Calculated properties

The (110) facet of NdTlP2S7 (P21/c) (terminated by S over TlS, from the bulk band edges) was studied in hybrid DFT (HSE06) (remark: 4f levels left out), where its IP equals 6.7 eV.

The (10-2) surface of Mg5Si2O8F2 (P21/c) (ending in Mg over F and O, from the bulk band edges) was studied in DFT (r2SCAN), where its IP equals 5.9 eV.

Within r2SCAN+U, the (010) facet of weberite-type CrNiNa2F7 (terminated by a half layer of NaNiF over 2 F, from the bulk band edges) is found to have an IP of 6.9 eV.

The (101) surface of Al2BiSb (I-42d) (ending in half a plane of Bi over Al, from the bulk band edges) was studied in hybrid DFT (HSE06), where its IP equals 4.6 eV.

The (110) facet of Hf3Ba2O8 (C2/m) (terminated by O over O and Ba, from the bulk band edges) was studied in DFT (r2SCAN), where its IP equals 5.5 eV.

Within r2SCAN+rVV10, the (10-11) surface of Ba2TeSe (R-3m) (ending in half a plane of Se over Ba, from the bulk band edges) is found to have an IP of 4.9 eV.

Within DFT (r2SCAN), the (010) facet of barium tetraphosphate (P-1) (terminated by a half layer of Ba over O, from the bulk band edges) is found to have an IP of 5.8 eV.

Within hybrid DFT (HSE06), the (111) surface of Y2MgVO6 (P21/c) (ending in 3 O over O, from the bulk band edges) is found to have an IP of 6.4 eV.

The (001) facet of Zn2TeSe (P-4m2) (terminated by a half layer of Zn over Se, from the bulk band edges) was studied in hybrid DFT (HSE06), where its IP equals 5.7 eV.

Within DFT (r2SCAN), the (001) facet of magnesium chromate (C2/m) (terminated by O over Cr, from the bulk band edges) is found to have an IP of 8.3 eV.

Within hybrid DFT (HSE06), the (010) surface of BaIn2(P2O7)2 (C2/c) (ending in half a plane of O over half a plane of Ba, 2 P, half a plane of O and 2 O, from the bulk band edges) is found to have an IP of 7.8 eV.

Within hybrid DFT (HSE06), the (100) facet of Al3GaP4 (P-43m) (terminated by Ga (out of GaAl) over 2 P, from the bulk band edges) is found to have an IP of 5.7 eV.

The (110) facet of Mn2Sr2O5 (Pbam) (terminated by MnO over Sr, from the bulk band edges) was studied in hybrid DFT (HSE06), where its IP equals 5.0 eV.

Within hybrid DFT (HSE06), the (102) facet of chalcopyrite-type CuPN2 (terminated by N over Cu2P2N2, from the bulk band edges) is found to have an IP of 6.0 eV.

The (100) facet of HfTl2Se3 (P21/m) (terminated by Tl over Se, from the bulk band edges) was studied in r2SCAN+rVV10, where its IP equals 3.8 eV.

Within hybrid DFT (HSE06), the (110) facet of magnesioferrite (magnesium ferrite) (terminated by a half layer of O over a half layer of Fe, a half layer of O and MgFeO2, from the bulk band edges) is found to have an IP of 7.1 eV.

The (010) surface of MnSb2F12 (P-1) (ending in half a plane of F over Sb, half a plane of F and Mn, from the bulk band edges) was studied in hybrid DFT (HSE06), where its IP equals 10.4 eV.

Within hybrid DFT (HSE06), the (011) facet of K4P2S6·4H2O (P21/c) (terminated by H over O, from the bulk band edges) is found to have an IP of 4.9 eV.

The (110) surface of Ba2MnTaO6 (I4/mmm) (ending in MnTaO4 over Ba2O2, from the bulk band edges) was studied in r2SCAN+U, where its IP equals 5.5 eV.

Within hybrid DFT (HSE06), the (010) facet of RuBa2OF6 (Cc) (terminated by F over F and Ba, from the bulk band edges) is found to have an IP of 5.9 eV.

Within hybrid DFT (HSE06), the (001) facet of Pb6O10BN (Pmmn) (terminated by 2 O over N, from the bulk band edges) is found to have an IP of 6.1 eV.

The (11-1) surface of Ni2P2O7 (C2/m) (ending in half a plane of O over half a plane of O and P, from the bulk band edges) was studied in r2SCAN+U, where its IP equals 9.6 eV.

The (010) facet of double perovskite La2LiSbO6 (terminated by O over O and La, from the bulk band edges) was studied in hybrid DFT (HSE06), where its IP equals 7.3 eV.

Within hybrid DFT (HSE06), the (010) facet of K2Mn(SO4)2·2H2O (P-1) (terminated by H over O, from the bulk band edges) is found to have an IP of 6.7 eV.

Within hybrid DFT (HSE06), the (001) surface of Ba(AsF6)(BF4) (Pnma) (ending in half a plane of F over 2 F, As, half a plane of F and 2 F, from the bulk band edges) is found to have an IP of 11.2 eV.

Within DFT (r2SCAN), the (112) facet of gallium vanadate (Cmcm) (terminated by 2 O over O, from the bulk band edges) is found to have an IP of 8.4 eV.

Within r2SCAN+rVV10, the (001) facet of scandium(III) telluride (P21/m) (terminated by Te over Sc, from the bulk band edges) is found to have an IP of 6.2 eV.

The (110) surface of LiO3 (Imm2) (ending in O over LiO, from the bulk band edges) was studied in hybrid DFT (HSE06), where its IP equals 7.5 eV.

The (101) facet of anti-Ruddlesden–Popper Ca4As2O (I4/mmm) (terminated by Ca over As, from the bulk band edges) was studied in DFT (r2SCAN), where its IP equals 3.0 eV.

The (110) surface of Mg3P2 (Ia-3) (ending in Mg3P over 2 P, from the bulk band edges) was studied in DFT (r2SCAN), where its IP equals 5.2 eV.

Within DFT (r2SCAN), the (001) surface of Sr2GaTaO6 (I4/m) (ending in Sr2O2 over GaTaO4, from the bulk band edges) is found to have an IP of 4.3 eV.

Within DFT (r2SCAN), the (10-11) facet of Sr6YScB6O18 (R-3) (terminated by a half layer of ScO2 over O, from the bulk band edges) is found to have an IP of 6.9 eV.